| crystal | symmetry | case | theory | remark | result |
|---|---|---|---|---|---|
| L12-ordered NiPt3 | - | - | LDA | not the ground state | magnetization M 0.25 μB/atom |
| HfPtS2Se2 | Pm, #6 | - | rev-vdW-DF2 | - | harmonic mean of the directional hole effective masses 0.798 m0 |
| SrAgSeF | P4/nmm, #129 | (100) surface, 4.2 Å thick film | PET-OMAD-S+D3(BJ) (machine-learned potential) | - | E_surf 0.94 J/m2 |
| B3NP2 | Imm2 | (100) surface, 9.0 Å film | HSE06 | - | E_vac − E_CBM 4.19 eV |